Calculated properties

an optimally tuned hybrid (PBE-based, with a spin-orbit correction) run on SrSn3S4 (Cm) finished: calculated direct–fundamental bandgap difference (optimally tuned hybrid functional) = 0.04 eV